When monoclinic NaBi(SO4)2 (space group C2/m, no. 12) is calculated with r2SCAN, the computed direct band gap is 4.64 eV. When LiGeCl3 (space group P63) is calculated with HSE06, the computed direct band gap is 4.21 eV. When Sr5Mn3O8 (space group F222) is calculated with r2SCAN+U, the computed direct band gap is 2.70 eV. When monoclinic Ba2SrSnSe4 (space group P2/m, no. 10) is calculated with r2SCAN+rVV10, the computed direct band gap is 2.12 eV. We ran HSE06 on hexagonal CsLuSe2 (space group P63/mmc, no. 194) and found that its computed direct band gap is 3.34 eV. When orthorhombic Ba2CdP2 (space group Cmc21, no. 36) is calculated with HSE06, the computed direct band gap is 1.37 eV, the D_calc is 4.87 g cm⁻³ and the energy relative to competing phases is -63 meV per atom. When Rb2SnAs2 (space group Ibam) is calculated with HSEsol, the computed direct band gap is 1.80 eV, the D_calc is 4.09 g cm⁻³ and the energy relative to competing phases is -27 meV per atom. We ran HSE06 on orthorhombic BeCO3 (space group Ama2, no. 40) and found that its computed direct band gap is 8.06 eV, its D_calc is 2.21 g cm⁻³ and its energy relative to competing phases is 12 meV per atom. When trigonal NaCaLaSb2 (space group P3m1, no. 156) is calculated with HSE06, the computed direct band gap is 1.99 eV. We ran HSE06 on trigonal BaPa2O6 (space group P-3m1, no. 164) and found that its computed direct band gap is 5.03 eV and its computed band gap with SOC is 4.70 eV. We ran HSEsol on hexagonal MgPo (space group P63mc, no. 186) and found that its computed direct band gap is 1.80 eV, its D_calc is 5.37 g cm⁻³ and its energy relative to competing phases is -348 meV per atom. Measurements on MgPo (NiAs type, P63/mmc) find a density of 6.7 g/cm³ (calculated from lattice parameters). We ran HSE06 on Ag2CO3 (space group P21/m) and found that its computed direct band gap is 2.64 eV. When monoclinic Ga4(BO3)3F3 (space group P2, no. 3) is calculated with HSE06, the computed direct band gap is 6.21 eV. When rhombohedral MnTcI6 (space group R3, no. 146) is calculated with r2SCAN+U+rVV10, the computed direct band gap is 1.02 eV. We ran HSE06 on Cs2NaAlF6 (space group Fm-3m) and found that its computed direct band gap is 9.27 eV. When monoclinic Ga(OH)F2 (space group C2/c, no. 15) is calculated with HSE06, the computed direct band gap is 5.88 eV.